First-principles data

A surface Co atom (bonded to 9 Co, and to Al of the adsorbate; 0.1 Å above the adsorbate-free surface's top heavy atom; one of 2 alike) beside intact adsorbed AlEt3 on bare Co(0001) slab (areal coverage of 1.19 per square nanometer) was studied in r2SCAN ΔSCF on r2SCAN+rVV10 geometries (remark: its lab check passed, but had no case like this; partly dissociated, with a bond stretched by over 18%; its calibration, in a metal, may not carry over; at best metastable, as a reacted form is lower; about the mean of a spin-split line), where its core-level Co 2p3/2 binding energy (from the Fermi level, calibrated to one measured line) equals 778.34 eV.